r2SCAN meta-GGA predicts that tetragonal LaOCl in P4/nmm has a density of 5.38 g/cm³, an energy above competing phases of -206 meV/atom and a cohesive energy of 6.19 eV/atom. Experiment gives it a density of 5.41 g/cm³ (PbFCl type, X-ray density from lattice constants, X-ray diffraction). r2SCAN meta-GGA gives monoclinic intermetallic Tm$_3$Cu$_4$Sn$_4$ in C2/m a density of 9.35 g/cm³, an energy above competing phases of 22 meV/atom and a states at Fermi level of 0.22 per eV per atom. r2SCAN+rVV10 gives rhombohedral LiSc$_2$Po$_2$Te$_2$ in R$\bar{3}$m a density of 6.27 g/cm³, an energy above competing phases of 110 meV/atom, a cohesive energy of 3.94 eV/atom and a states at Fermi level of 0.32 per eV per atom. r2SCAN meta-GGA predicts that rhombohedral Pb$_3$Sb$_4$O$_{13}$ in R3m has a density of 7.59 g/cm³, an energy above competing phases of 11 meV/atom and a cohesive energy of 4.30 eV/atom. r2SCAN+rVV10 predicts that cubic AlAc$_4$Te$_3$ (aluminum actinium telluride) in Pm$\bar{3}$m has a density of 7.33 g/cm³, an energy above competing phases of -7 meV/atom, a cohesive energy of 4.75 eV/atom and a states at Fermi level of 0.28 per eV per atom. r2SCAN meta-GGA gives monoclinic FeSi$_2$ (iron silicide) in C2/m a density of 5.15 g/cm³, an energy above competing phases of 136 meV/atom, a cohesive energy of 4.81 eV/atom and a states at Fermi level of 0.33 per eV per atom. In experiments on FeSi2 (β, Cmce), the density is 4.929 g/cm³. r2SCAN meta-GGA predicts that SrHgI in R-3m has a density of 5.86 g/cm³, an energy above competing phases of 97 meV/atom, a cohesive energy of 2.33 eV/atom and a states at Fermi level of 0.44 per eV per atom. r2SCAN+D4 predicts that half-Heusler ScRhTe has a density of 7.48 g/cm³ and an energy above competing phases of -82 meV/atom.